Computed values

When H2O on Ru(0001) + 3.1 Me-amd/nm² precoverage (1.59 nm² cell, Me-amd: N,N'-dimethylacetamidinate) is calculated with optB88-vdW//rev-vdW-DF2 (remark: the same calculation in rev-vdW-DF2 missed its lab check on clean surfaces; the clean surface's cell may differ in width), the change in E_ads with respect to the pristine surface (positive = less strongly bound) is 0.11 eV.
When Rh(acac)(cod) adsorbed on Rh(111) precovered with 4.5 C2H5 per nm² (1.57 nm² cell, acac: acetylacetonate, cod: 1,5-cyclooctadiene) is calculated with optB88-vdW//rev-vdW-DF2 (remark: the same calculation in rev-vdW-DF2 missed its lab check on clean surfaces; it binds differently on the clean surface), the change in E_ads with respect to the pristine surface (positive = less strongly bound) is 1.67 eV.